{"formula": "aqueous [TeCl2(OH)2(H2O)] complex", "case": "distorted square pyramidal, singlet", "xc": "ωB97M-V/SMD//B3LYP-D4 with no outer waters", "lowest Wiberg bond order from Te to Cl": 0.51, "highest Wiberg bond order from Te to Cl": 0.59, "lowest Wiberg bond order from Te to hydroxide": 0.73, "highest Wiberg bond order from Te to hydroxide": 0.76, "Wiberg bond order from Te to water": 0.12}